With r2SCANh, we obtain for Ruddlesden-Popper Ba2SnO4 (uniaxially strained by +1% along [110]) a theoretical direct band gap of 4.636 eV and a median optical transition energy of 10.04 eV.

Calculations on SnHg2Be3Se6 (C2) with r²SCAN yield a mean distance d_avg of the 6 nearest atoms from the Be site of 2.678 Å.

With r²SCAN, we obtain for Ga2SbBi (P-4m2) a bulk modulus of 48 GPa.

Calculations on PdPbI6 (R-3m) (+0.75% biaxial strain in the (0001) plane) with r²SCAN yield a cell parameter a of 12.45 Å, a cell length c of 7.727 Å, a density ρ of 5.167 g/cm^3, a mean NN distance of 2.800 Å, a shortest I nearest-neighbour distance of 2.738 Å and a largest I–ligand distance in the first coordination shell of 2.738 Å.

Calculations on CaLaFe4Si4 (P4/mmm) with GGA-PBEsol yield a mean density of states in a window of roughly ±0.2 eV centred on EF of 0.822 states/eV per atom, an arithmetic mean of the Voigt and Reuss shear moduli of 72.78 GPa, an isotropic Young's modulus in the Voigt–Reuss–Hill (VRH) scheme of 181.5 GPa, a C11 of 234.2 GPa, a C12 of 79.03 GPa and a C13 of 78.91 GPa.

Calculations on Al2NbB4 (Immm) with PET-MAD-S 1.6 (machine-learned potential) (remark: without LO-TO splitting) yield a highest-frequency Γ mode without LO–TO splitting of 792 cm⁻¹.

Calculations on Cr3Pt12Al (P4/mmm) with PET-OMat-S (machine-learned potential) yield a volume per atom of 15.0 Å3/atom.

With PET-OMAD-S (machine-learned potential), we obtain for Cu2CdSnSe4 (Ama2) a heat of formation of -0.28 eV atom⁻¹.